Relaxed structures from a DFT study of a free-standing (010) film of 4 cation layers cut from monoclinic (P21/c) ZrO2; bare

They can include metastable forms, forms that only their symmetry keeps from distorting, and reference structures, such as a clean host or a free molecule. Many lattices were held, and may come from another functional. Learned potentials proposed many of the starting structures, and made any amorphous part.

A film (16 O and 8 Zr atoms), relaxed in r2SCAN+rVV10:
24
Lattice="5.1297 0 0 0.84 5.2242 0 0 0 23.8" pbc="T T F"
O 2.963 0.309 7.047
O 2.527 3.177 7.005
Zr 1.779 1.671 7.9
Zr 3.978 3.982 8.228
O 4.976 2.061 8.597
O 2.284 0.239 9.508
O 2.623 2.783 9.476
O 5.535 4.608 9.681
Zr 3.978 1.305 10.379
Zr 2.066 4.266 10.925
O 0.421 0.892 11.594
O 3.635 2.958 11.685
O 2.768 0.259 12.188
O 1.025 3.311 12.441
Zr 1.463 1.452 13.328
Zr 4.437 3.972 13.343
O 5.113 0.205 14.139
O 3.012 2.687 14.194
O 2.549 0.093 14.918
O 5.536 2.734 14.965
Zr 4.043 1.403 15.743
Zr 1.907 4.023 15.742
O 5.117 0.091 16.786
O 2.967 2.724 16.795
